First-principles data

Crystal	Space group	Theory	Spin contribution to the Co magnetic moment [μB]
LuCo3B2	P6/mmm	HSE06+D3	1.24